## tetragonal rhenium dioxide (ReO2) (I4/m, no. 87)
r²SCAN results
E_f: -1.5 eV atom⁻¹
experiment: ReO2 (phase not stated): formation enthalpy = -423 kJ/mol (298 K)

## rhombohedral NaGa2H7 (R-3c, no. 167)
r²SCAN results
E_f: 0.0 eV atom⁻¹

## hexagonal ZrRh6Si4 (P-6m2, no. 187)
r²SCAN results
E_f: -1.0 eV atom⁻¹

## triclinic Fe2HfBr10 (P-1, no. 2)
r2SCAN+rVV10 results
E_f: -1.0 eV atom⁻¹

## orthorhombic MgNiSi2 (C2221, no. 20)
r²SCAN results
E_f: -0.3 eV atom⁻¹

## tetragonal RbKMg2H6 (P4/mmm, no. 123)
HSE06 results
E_f: -0.3 eV atom⁻¹

## Sr3TiTcO7 (I4mm)
r2SCAN+U results
E_f: -3.0 eV atom⁻¹

## tetragonal HfMoSn4 (I4/mcm, no. 140)
r²SCAN results
E_f: -0.1 eV atom⁻¹

## trigonal Cs2LiInH6 (P-3m1, no. 164)
r2SCANh results
E_f: -0.2 eV atom⁻¹

## Cs2NaSb (P63/mmc)
r2SCANh results
E_f: -0.6 eV atom⁻¹

## MgAl2H8 (P-3m1)
r²SCAN results
E_f: -0.1 eV atom⁻¹
experiment: formation enthalpy = -23.1 kcal/mol

## rhombohedral TiVO3 (R-3, no. 148)
r²SCAN results
E_f: -3.0 eV atom⁻¹

## LuAlO3 (P63cm)
r²SCAN results
E_f: -3.6 eV atom⁻¹

## tetragonal MnTiCl5 (I41/a, no. 88)
r2SCAN+U results
E_f: -1.8 eV atom⁻¹

## trigonal rubidium ferrate (Rb2FeO4) (P-3m1, no. 164)
r2SCAN+U results
E_f: -1.4 eV atom⁻¹

## tetragonal Cs2RbMnCl5 (I4/mcm, no. 140)
PBE results
E_f: -1.7 eV atom⁻¹

## tetragonal strontium molybdate (SrMoO4) (P-4, no. 81)
r²SCAN results
E_f: -2.7 eV atom⁻¹
experiment: SrMoO4 (I41/a): formation enthalpy = -1544 kJ/mol

## half-Heusler YAuSn (F-43m, no. 216)
r²SCAN results
E_f: -1.0 eV atom⁻¹

## tetragonal CsNaSe (P4/nmm, no. 129)
r2SCAN+rVV10 results
E_f: -1.3 eV atom⁻¹

## orthorhombic SrAlO(BO3) (P212121, no. 19)
r²SCAN results
E_f: -3.1 eV atom⁻¹

## orthorhombic W3BP2 (Cmcm, no. 63)
PBE results
E_f: -0.3 eV atom⁻¹

## tetragonal NaGaS2 (I-42d, no. 122)
r2SCAN+rVV10 results
E_f: -1.1 eV atom⁻¹

## triclinic Li5Mn4O10 (P1, no. 1)
r2SCAN+U results
E_f: -2.1 eV atom⁻¹

## rhombohedral RbZn2(BO3)Cl2 (R32, no. 155)
HSE06 results
E_f: -2.0 eV atom⁻¹

## monoclinic (C2H6O)(Cl2) (C2/c, no. 15)
r2SCAN+D4 results
E_f: -0.3 eV atom⁻¹

## triclinic Mn2CrF6 (P-1, no. 2)
r2SCAN+rVV10 results
E_f: -2.8 eV atom⁻¹

## hexagonal Na4Te2(CO3) (P-6m2, no. 187)
r²SCAN results
E_f: -1.4 eV atom⁻¹

## tetragonal CaBe(CO3)2 (P-4, no. 81)
HSE06 results
E_f: -2.1 eV atom⁻¹

## LaIF2 (R-3m)
r2SCAN+D4 results
E_f: -3.7 eV atom⁻¹

## triclinic Rb4MoO4(O2) (P1, no. 1)
r2SCAN+rVV10 results
E_f: -1.8 eV atom⁻¹

## cubic Sr2OsH6 (Fm-3m, no. 225)
r²SCAN results
E_f: -0.7 eV atom⁻¹

## orthorhombic As2O (Pmmn, no. 59)
r2SCAN+rVV10 results
E_f: -0.4 eV atom⁻¹